Formula; Case; Theory; Remark; Stable charge with the Fermi level at the VBM of amorphous InGaZnO4 [e]; Stable charge with the Fermi level at the CBM of amorphous InGaZnO4 [e]
V_O + 2 N (replacing 2 O beside the vacancy) near the a-InGaZnO₄/a-SiO₂ interface (model no. 2); 3.2 Å into the amorphous InGaZnO4 from interface 1; TASK; "one site in one model; shallow levels aren't counted; a nearby site is lower; a lower state of another sort isn't counted; the defect moves or rebonds away from this site; includes a wider rearrangement of the stack"; 4; 0.00
V_O with 2 added H near the a-Al₂O₃/a-InGaZnO₄ interface; 2.0 Å into the amorphous Al2O3 from interface 2; HISS; "one site in one model; shallow levels aren't counted; the passivant doesn't stay bonded at the defect; includes a wider rearrangement of the stack; its depth differs with its charge"; 4; 2